## RbAsS2 [#9], -1% biaxial strain in the (010) plane
r2SCAN results
distance from Rb to its farthest first-shell neighbor: 3.631 Å
ε⊥ (normal to the (010) plane): 0.549 %

## Cs2KRbPt2C4 [#8], -2% biaxial strain in the (010) plane
HSE06 results
distance from Rb to its farthest first-shell neighbor: 3.929 Å
ε⊥ (normal to the (010) plane): 1.591 %

## Rb2TeS2 [#36], +2% biaxial strain in the (001) plane
r2SCAN results
distance from Rb to its farthest first-shell neighbor: 4.059 Å
ε⊥ (normal to the (001) plane): -0.990 %

## Rb2NaInI4 [P2/m], +1.5% biaxial strain in the (100) plane
r2SCAN results
distance from Rb to its farthest first-shell neighbor: 3.753 Å
ε⊥ (normal to the (100) plane): -1.826 %

## RbKS5 [#8], at 1.5 GPa
r2SCAN results
distance from Rb to its farthest first-shell neighbor: 3.607 Å
ΔV/V0: -12.13 %

## RbNaMgO2 [#15], +3% biaxial strain in the (001) plane
r2SCAN results
distance from Rb to its farthest first-shell neighbor: 3.314 Å
ε⊥ (normal to the (001) plane): -1.914 %

## KRbTl2O2 [#8], -0.8% biaxial strain in the (010) plane
r2SCAN results
distance from Rb to its farthest first-shell neighbor: 2.824 Å
ε⊥ (normal to the (010) plane): 0.404 %